First-principles data

One H2 molecule in glassy SiO2 was studied in transition-state theory on r2SCAN on r2SCAN+rVV10 geometries (remark: not checked against measurements; a learned potential made the glass; uncertain by an order of magnitude or more; in some cells one of the path's saddles is unconfirmed, so the barrier may be too low), where its log10 of the permeability in mol/(m s Pa) (dilute gas, 25 °C, median over 5 cells) equals -20.6, its log10 of the permeability in mol/(m s Pa) (dilute gas, 200 °C, median over 5 cells) equals -17.8, its log10 of the permeability in mol/(m s Pa) (dilute gas, 400 °C, median over 5 cells) equals -16.3 and its log10 of the permeability in mol/(m s Pa) (dilute gas, 900 °C, median over 5 cells) equals -14.7.